{"formula": "Cu1 Mo2 Pt1 S6", "sg": "Pnma", "xc": "r2SCAN+rVV10", "density ρ [g/cm^3]": 6.14, "energy relative to competing phases [meV/atom]": 35, "cohesive energy (E_coh) [eV per atom]": 4.79}
{"formula": "Al4 Co8 Fe3 Zr1", "sg": "I4/mmm", "case": "(102) face", "xc": "r²SCAN", "E_surf [J/m^2]": 2.3}
{"formula": "Lu2VO5", "sg": "Cmcm", "xc": "r2SCAN+U", "cell volume per atom [A^3/atom]": 12}
{"formula": "Ge2 Sc3", "sg": "Cmme", "xc": "PET-MAD, harmonic, on a structure that the potential relaxed and DFT didn't", "lowest Γ-point optical phonon frequency from a machine-learned potential (negative if imaginary) [cm^-1]": 36, "MLIP highest zone-center phonon frequency without the non-analytical correction [cm^-1]": 332, "lowest cell-doubling zone-boundary phonon frequency (MLIP, imaginary modes shown as negative) [cm^-1]": 19, "MLIP minimum phonon frequency ω_min (negative if imaginary, otherwise 0) [cm^-1]": 0, "maximum phonon frequency (machine-learning potential) [cm^-1]": 332, "⟨ωph⟩ (ML potential) [cm^-1]": 177}
{"formula": "Co2 Fe3 Ir1", "sg": "P-3m1", "xc": "r2SCAN+rVV10", "E_f [eV per atom]": -0.2}
{"formula": "Al1 Co2 In1 O6", "sg": "P-1", "xc": "r2SCAN+U", "E_f [eV per atom]": -1.8}
{"formula": "SnSe7", "sg": "P-1", "xc": "r2SCAN+rVV10", "magnetic moment per atom [Bohr magnetons per atom]": 0.0}
{"formula": "K3CrMn2P3", "sg": "Cmme", "xc": "r²SCAN", "cell volume per atom [A^3/atom]": 23}
{"formula": "Al2 Mn5 Si3", "sg": "P4/nmm", "xc": "r²SCAN", "E_f [eV per atom]": -0.3}
{"formula": "O5 Pt1 Zn3", "sg": "Pmma", "case": "no spin", "xc": "r²SCAN", "density ρ [g/cm^3]": 7.68, "cohesive energy (E_coh) [eV per atom]": 4.01}
{"formula": "C1 Mg4 N4", "sg": "Pnma", "case": "(210) face", "xc": "r²SCAN", "VBM depth below vacuum [eV]": 4.0}
{"formula": "O12 Rh1 Sc1 W3", "sg": "R-3", "case": "(01-12) face", "xc": "r²SCAN", "VBM depth below vacuum [eV]": 7.2}
{"formula": "Br2 C1 F3 O1 Os1 Tl2", "sg": "P2_1/c", "xc": "r2SCAN+rVV10", "modulus of rigidity [GPa]": 7, "modulus of elasticity in tension [GPa]": 19}
{"formula": "Be1 In2 O4", "sg": "I4/mmm", "case": "no spin", "xc": "r²SCAN", "bulk modulus K [GPa]": 200}
{"formula": "MnRu3", "sg": "P63/mmc", "case": "(20-21) surface", "xc": "r²SCAN", "E_surf [J/m^2]": 2.7}
{"formula": "WZn3As4", "sg": "P-1", "xc": "r2SCAN+rVV10", "cell volume per atom [A^3/atom]": 18}
{"formula": "As2 Au5 Ti2", "sg": "Cmcm", "xc": "r2SCAN+rVV10", "E_f [eV per atom]": -0.4}
{"formula": "GeSeS3", "sg": "C2", "xc": "r2SCAN+rVV10", "E_f [eV per atom]": -0.2}
{"formula": "Ba3 P4 Ru2", "sg": "C2/c", "xc": "r²SCAN", "magnetic moment per atom [Bohr magnetons per atom]": 0.0}
{"formula": "Cl14 Ni2 W3", "sg": "P-1", "xc": "r2SCAN+U+rVV10", "bulk modulus K [GPa]": 14}
{"formula": "Mg4 P1 S4 Sc1", "sg": "I4/m", "xc": "HSE06", "calculated bandgap energy [eV]": 2.4}
{"formula": "Fe1 O4 Os1", "sg": "I4_1md", "xc": "r2SCAN+U", "cell volume per atom [A^3/atom]": 11}
{"formula": "Al1 Co7", "sg": "Im-3m", "xc": "r²SCAN", "E_f [eV per atom]": -0.1}
{"formula": "TiP2TeSe5", "sg": "Cc", "xc": "r2SCANh", "calculated direct gap Eg^dir [eV]": 1.85, "calculated Eg (with SOC) [eV]": 1.72, "density ρ [g/cm^3]": 3.78, "energy relative to competing phases [meV/atom]": 35}